DFT results

Calculations on Cs4SrSb2 (space group I-42d) with DFT (PBE) yield an energy of formation of -0.50 eV per atom.
Calculations on ScIBr (space group I4/m) with r²SCAN+rVV10 yield an energy of formation of -1.50 eV per atom.
Calculations on Ca2BN2Cl (space group Pnma) with DFT (PBEsol) yield an energy of formation of -1.58 eV per atom.
Calculations on Cs2Mg5Pb3 (space group P4/nmm) with DFT (r2SCAN) yield an energy of formation of -0.20 eV per atom.
Calculations on Ga4SbAs3 (space group P-43m) with DFT (PBE) yield an energy of formation of -0.28 eV per atom.
With r²SCAN+rVV10, we obtain for FeF2·2H2O (space group Immm) an energy of formation of -1.46 eV per atom.
Calculations on Ba2GaUO6 (space group Fm-3m) with r²SCAN+U yield an energy of formation of -3.15 eV per atom.
With DFT (r2SCAN), we obtain for NaLuHg2F6 (space group Cmcm) an energy of formation of -2.87 eV per atom.
Calculations on magnesium indium telluride (space group I-4) with r²SCANh yield an energy of formation of -0.68 eV per atom.
Calculations on GdCu6O8I (space group Fm-3m) with DFT (r2SCAN) yield an energy of formation of -1.19 eV per atom.
Experimentally, NbSi2 (P6222) has a formation enthalpy of -138.2 kJ/mol. With DFT (r2SCAN), we obtain for C40 niobium disilicide an energy of formation of -0.54 eV per atom.
Calculations on Cu2IBr (space group P4/nmm) with r²SCAN+rVV10 yield an energy of formation of -0.23 eV per atom.
Calculations on BaMnF6 (space group R-3m) with r²SCAN+U yield an energy of formation of -3.29 eV per atom.
Calculations on MgH2SO4F2 (space group P21/c) with HSE06+D3 yield an energy of formation of -1.93 eV per atom.
Calculations on K2CdSiS4 (space group Pmmn) with hybrid DFT (HSE06) yield an energy of formation of -1.07 eV per atom.
Calculations on RbTi2OTe2 (space group P4/mmm) with r²SCAN+rVV10 yield an energy of formation of -1.70 eV per atom.